Computed values

| formula | symmetry | case | theory | remark | surface energy σ [J m-2] |
|---|---|---|---|---|---|
| orthorhombic RhPt<sub>2</sub>B(100) | Pmmn | 4.2 Å film | r2SCAN | - | 2.3 |
| monoclinic MgMnBi<sub>2</sub>S<sub>4</sub>Cl<sub>2</sub>(010) | C2/m | 7.7 Å film | PBEsol | not the ground state | 0.4 |
| SrIn5 | P6/mmm | (10-10) surface, 9.0 Å film | PET-MAD-S 1.6 (machine-learned potential) | - | 0.6 |
| orthorhombic PdAu<sub>2</sub>Al<sub>6</sub>(001) | Immm | 19.0 Å film | LDA (VWN) | doubtful: it includes the strain energy of another functional's geometry | 1.4 |
| hexagonal V<sub>5</sub>Cr(10-10) | P6<sub>3</sub>/mmc | 4.3 Å film | r²SCAN+rVV10 | - | 3.0 |
| Cr2InCl6 | P-31m | (10-11) surface, 12.7 Å film | r²SCAN+rVV10 | doubtful: it includes the strain energy of another functional's geometry | 0.1 |
| cubic Li<sub>2</sub>MgIn(110) | Fm-3m | 7.0 Å film | PET-OMAD-S (machine-learned potential) | - | 0.7 |
| Pb2CdSeTe2 | C2/m | (100) surface, 13.0 Å film | PBEsol | - | 0.4 |
| tetragonal Rh<sub>5</sub>Zn<sub>4</sub>Si(101) | P4/mmm | 5.8 Å film | HSE06 | doubtful: it includes the strain energy of another functional's geometry | 2.1 |
| tetragonal MgLa<sub>3</sub>Al<sub>2</sub>(110) | P4/mmm | 7.9 Å film | mBEEF | doubtful: it includes the strain energy of another functional's geometry | 0.8 |
| monoclinic TaNbO<sub>5</sub>(010) | P2<sub>1</sub>/m | 9.6 Å film | PBEsol | - | 0.8 |
| cubic Ca<sub>2</sub>PdAu(110) | Fm-3m | 7.5 Å film | PBEsol | - | 0.8 |
| TaMn2Si | Fm-3m | (110) surface, 8.2 Å film | r2SCAN | doubtful: it includes the strain energy of another functional's geometry | 2.2 |
| rhombohedral PtAuAg<sub>2</sub>(11-20) | R-3m | 8.4 Å film | TM | doubtful: it includes the strain energy of another functional's geometry | 1.7 |
| cubic ZrIrPdAl(110) | F-43m | 9.0 Å film | PET-OMat-S (machine-learned potential) | - | 1.3 |
| Cs2TcBr6 | Fm-3m | (110) surface, 7.4 Å film | optB88-vdW | doubtful: it includes the strain energy of another functional's geometry | 0.3 |
| tetragonal Nb<sub>7</sub>Mo(100) | I4/mmm | 11.5 Å film | r²SCAN+D3(BJ)-ATM | - | 2.6 |
| tetragonal WCo<sub>3</sub>(100) | I4/mmm | 7.1 Å film | r2SCAN | doubtful | 3.0 |
| Mg2TaN3 | C2/c | (110) surface, 5.0 Å film | HSE06 | - | 1.5 |
| tetragonal LaNiRhSn<sub>2</sub>(100) | P4/nmm | 6.6 Å film | r2SCAN | - | 1.3 |
| monoclinic AuCu<sub>2</sub>NiSn<sub>2</sub>(100) | C2/m | 6.5 Å film | r²SCAN+rVV10 | - | 1.1 |
| GaBi2 | I4/mmm | (100) surface, 9.3 Å film | LDA | doubtful: it includes the strain energy of another functional's geometry | 0.5 |
| orthorhombic CrCo<sub>2</sub>(001) | Cmcm | 7.8 Å film | PBEsol | doubtful | 3.1 |
| rhombohedral Fe<sub>2</sub>PtNi(11-20) | R-3m | 3.9 Å film | HSE12s | doubtful: it includes the strain energy of another functional's geometry | 1.4 |